DFT results

YMn₂B₂C (space group I4/mmm, tetragonal)
functional: r2SCAN meta-GGA
density: 5.30 g/cm³
energy above competing phases: 99 meV/atom
cohesive energy: 5.48 eV/atom
states at Fermi level: 0.33 per eV per atom

Ni₄GeAs (space group Pnma, orthorhombic)
functional: r2SCAN meta-GGA
net magnetic moment: 0.0 μB per atom

BaVF₇ (space group Pa3̄, cubic), Agᵢ defect
functional: r2SCAN meta-GGA
volume that one added Ag atom takes up: 124.4 Å³
change of the cell's net moment with one Ag atom added: 1 μB

Ni₅Rh₂Ga (space group P4/mmm, tetragonal)
functional: r2SCAN meta-GGA
volume: 12 Å³ per atom